Simulation summary

When a Si dangling bond (backed by three C) with added SH near the interface of SiO2 on the polar faces of 4H-SiC (model 3) (0.7 Å into the 4H-SiC from interface 1, the Si face, (0001), of 4H-SiC against SiO2) is calculated with DFT-HSE06 (remark: one site in one model; its depth differs with its charge), the total spin moment in charge state -1 is 1 μB and the Hirshfeld spin on the main spin-bearing atom, Si, q = -1 is 0.39 μB.